We ran DFT-PBEsol on ordered Hf0.25Zr0.75O2 in R-3m, No. 166 and found that its formation energy is -3.48 eV/atom. When WCoPtNi in Pmmm, No. 47 is calculated with DFT-PBE (remark: doubtful: it includes the strain energy of another functional's geometry), the formation energy is -0.01 eV/atom. We ran PET-OMat-S (machine-learned potential) on As4AlGaN3P3 in P3m1 (remark: doubtful: it relaxed to a cell whose proportions differ from the given one's by over 8%) and found that its formation energy is 0.19 eV/atom. We ran PBEsol+D3 on Zn7SSe6 in Imm2 (remark: doubtful: it includes the strain energy of another functional's geometry) and found that its formation energy is -0.58 eV/atom. When Fe3Ag2Co3Ga2 in P4mm is calculated with DFT-PBE, the formation energy is 0.02 eV/atom. We ran MACE-MPA-0 (machine-learned potential) on WAs in I4_1md, No. 109 and found that its formation energy is 0.16 eV/atom. When Co3Ni3P2As4 in Cm, No. 8 is calculated with DFT-PBEsol, the formation energy is -0.43 eV/atom. We ran SevenNet-0 (machine-learned potential) on Hf2ZrSnO8 in P-42m, No. 111 and found that its formation energy is -2.99 eV/atom. We ran DFT-PBE on MgCd5S3Se3 in Pm (remark: doubtful: it includes the strain energy of another functional's geometry) and found that its formation energy is -0.74 eV/atom. We ran DFT-r2SCAN on ordered Pt2Ge0.5Si0.5 in P-6m2, No. 187 (remark: doubtful: it includes the strain energy of another functional's geometry) and found that its formation energy is -0.31 eV/atom. When MgHgAl4O8 in F-43m is calculated with PBE+D4 (remark: doubtful: it includes the strain energy of another functional's geometry), the formation energy is -2.65 eV/atom. When HfTaC2 in P2/m (P2/m order) is calculated with rev-vdW-DF2 (remark: doubtful: it includes the strain energy of another functional's geometry), the formation energy is -0.91 eV/atom. We ran r2SCAN+D3(BJ) on CdSn2ZnO4 in P4mm and found that its formation energy is -1.28 eV/atom. When NiAgIn2 in P2/m is calculated with revTPSS (remark: doubtful: it includes the strain energy of another functional's geometry), the formation energy is -0.05 eV/atom. We ran DFT-r2SCAN on VZn2Ge in P4/mmm, No. 123 (remark: doubtful) and found that its formation energy is -0.03 eV/atom. We ran DFT-PBE on MnSb2FeO6 in R3, No. 146 and found that its formation energy is -1.33 eV/atom.